Compound & Symmetry & Method & Result \\
\hline
Mg2Hf3Ta2N8H2 & R-3m & r²SCAN+rVV10, quasi-harmonic to first order & average linear CTE at 300 K (r2SCAN) 7.5 10⁻⁶/K; average linear thermal expansion coefficient from 300 to 1000 K calculated with r2SCAN 9.4 10⁻⁶/K; r2SCAN Grüneisen parameter γ at 300 K 0.91; r2SCAN thermal pressure coefficient at 300 K 2.47 MPa/K; α$_{a}$ (300 K, r2SCAN) 5.6 10⁻⁶/K; r2SCAN b-axis CTE at 300 K 5.6 10⁻⁶/K \\
(010)-oriented NbSi surface & Cmcm & r2SCAN & vacuum work function 4.56 eV \\
Bi6IrO12 & R-3 & r2SCAN & volumetric mass density 9.44 g/cm³; energy relative to competing phases 17 meV per atom; E$_{coh}$ 4.07 eV per atom \\
(101)-oriented CoFeB surface & Fmmm & PBEsol & surface formation energy 3.01 J/m² \\
V$_{2}$SiSe$_{5}$ & P-1 & r²SCAN+rVV10 & magnetization M 0.00 μB/atom \\
Ti7MnAl24 & P4mm & r2SCAN & largest atomic magnetic moment 3.34 Bohr magnetons; magnetisation μ$_{0M}$ 0.00 T; magnitude of the spin polarisation P at the Fermi energy 0.00 %; magnetic energy difference ΔE = E$_{other}$ − E$_{FM}$ (lowest-energy other order) -6 meV per magnetic atom \\
(100)-oriented C15b SnCu$_{4}$Mg surface & - & r2SCAN & vacuum work function 3.81 eV \\
Bi$_{3}$EuBa$_{2}$Li$_{3}$ & P6$_{3}$/mcm & r²SCAN+rVV10 & shear elastic modulus 25.4 GPa; tensile modulus 60 GPa \\
chalcopyrite AlLiTe$_{2}$ & - & HSE06 & theoretical band-gap energy 3.08 eV \\
InRh$_{4}$Fe$_{3}$ & I4/mmm & r2SCAN & cell volume per atom 14.2 Å³ per atom \\
GaAuSiF$_{6}$ & P3 & r2SCAN & formation enthalpy -2.69 eV per atom \\
OsTi$_{2}$O$_{6}$ & P2$_{1}$/c & r²SCAN+U & maximal altermagnetic spin-splitting energy 0.33 eV; mean altermagnetic spin-splitting energy ⟨ΔE⟩ 0.078 eV; E(lowest non-altermagnetic order) − E(lowest altermagnetic order) -0.3 meV per magnetic atom \\